Simulation summary

A nearest-neighbor F_{O}–H_{i} pair in monoclinic hafnia (O site with Hf coordination number 3 and average bond distance 2.08 Å, supercell moment 1 μB for charge +1, 0 μB for charge 0, metastable atomic arrangement for charge 0) was studied in DD-r2SCAN (remark: one charge is never the lowest (negative U); a lower electronic state was found; such barriers missed their lab check, and real ones can be far lower), where its classical electron trapping barrier from configuration-coordinate potential energy curves, defect charge +1 before capture equals 0.00 eV and its non-radiative electron-capture barrier by Marcus theory, starting from charge state +1 equals 0.01 eV.